Calculated properties

GaPtRhNi (I-4m2)
functional: r²SCAN
states at Fermi level with spin-orbit coupling: 0.61 per eV per atom

Sn2CuNi (P-3m1)
functional: r²SCAN
states at Fermi level with spin-orbit coupling: 0.38 per eV per atom

ZnAuTi6 (Pm-3)
functional: r²SCAN
states at Fermi level with spin-orbit coupling: 1.06 per eV per atom

CrMo5W6 (P-1)
functional: r²SCAN
states at Fermi level with spin-orbit coupling: 0.48 per eV per atom

PtRuMoTa (Pmmm)
functional: r²SCAN
states at Fermi level with spin-orbit coupling: 0.68 per eV per atom

Sc2MnRb2Te6 (C2/m)
functional: r2SCAN+rVV10
states at Fermi level with spin-orbit coupling: 0.28 per eV per atom

AuLa2O4 (Cmce)
functional: r²SCAN
states at Fermi level with spin-orbit coupling: 0.08 per eV per atom

Ta2Sc3C4 (C2/m)
functional: r²SCAN
states at Fermi level with spin-orbit coupling: 0.32 per eV per atom
cohesive energy with spin-orbit coupling: 7.09 eV/atom

WTmC2 (Pnma)
functional: r²SCAN
states at Fermi level with spin-orbit coupling: 0.29 per eV per atom

InAuZr (P63mc)
functional: r²SCAN
states at Fermi level with spin-orbit coupling: 0.27 per eV per atom

Cs2KMnI6 (P-3m1)
functional: r2SCAN+U+rVV10
states at Fermi level with spin-orbit coupling: 0.25 per eV per atom

Sn8CoLa4 (Pmm2)
functional: r²SCAN
states at Fermi level with spin-orbit coupling: 0.40 per eV per atom

ZrTiIr (Pnma)
functional: r²SCAN
states at Fermi level with spin-orbit coupling: 0.68 per eV per atom
cohesive energy with spin-orbit coupling: 6.36 eV/atom

Au2InBi (R-3m)
functional: r²SCAN
states at Fermi level with spin-orbit coupling: 0.44 per eV per atom

CrNi5Sb (P4/mmm)
functional: r²SCAN
states at Fermi level with spin-orbit coupling: 0.54 per eV per atom

PuInOS2 (P4/nmm)
functional: r²SCAN
states at Fermi level with spin-orbit coupling: 0.52 per eV per atom

ScNi2Sn3 (I4/mmm)
functional: r²SCAN
states at Fermi level with spin-orbit coupling: 0.49 per eV per atom

PtRaAsO6 (P312)
functional: r²SCAN
states at Fermi level with spin-orbit coupling: 0.12 per eV per atom

Ti2Fe2RuIrGa2 (P-4m2)
functional: r²SCAN
states at Fermi level with spin-orbit coupling: 0.27 per eV per atom

OsO2Br2 (I4/mmm)
functional: r2SCAN+rVV10
states at Fermi level with spin-orbit coupling: 0.78 per eV per atom

Ga3IrMg3 (C2/m)
functional: r²SCAN
states at Fermi level with spin-orbit coupling: 0.34 per eV per atom

Ti6Pt7Ga16 (Fm-3m)
functional: r²SCAN
states at Fermi level with spin-orbit coupling: 0.36 per eV per atom

SnIn4BiSe8 (R3m)
functional: r2SCAN+rVV10
states at Fermi level with spin-orbit coupling: 0.18 per eV per atom

PtZnCa2O6 (P21/c)
functional: r²SCAN
states at Fermi level with spin-orbit coupling: 0.34 per eV per atom
cohesive energy with spin-orbit coupling: 4.62 eV/atom

FeIr (C2/m)
functional: r²SCAN
states at Fermi level with spin-orbit coupling: 0.74 per eV per atom
cohesive energy with spin-orbit coupling: 5.62 eV/atom

PtCu2Se4 (Imma)
functional: r²SCAN
states at Fermi level with spin-orbit coupling: 0.49 per eV per atom

CeIrGe3 (I4mm)
functional: r²SCAN
states at Fermi level with spin-orbit coupling: 0.29 per eV per atom

InAu6Mn2 (C2/m)
functional: r²SCAN
states at Fermi level with spin-orbit coupling: 0.34 per eV per atom

Pt3RhGe4 (Pm)
functional: r²SCAN
states at Fermi level with spin-orbit coupling: 0.28 per eV per atom

Zn3Pt4ScSr2 (P-4m2)
functional: r²SCAN
states at Fermi level with spin-orbit coupling: 0.46 per eV per atom

VTa3 (Cmcm)
functional: r²SCAN
states at Fermi level with spin-orbit coupling: 1.03 per eV per atom
cohesive energy with spin-orbit coupling: 6.78 eV/atom

PtCs3P2 (C2/c)
functional: r2SCAN+rVV10
states at Fermi level with spin-orbit coupling: 0.13 per eV per atom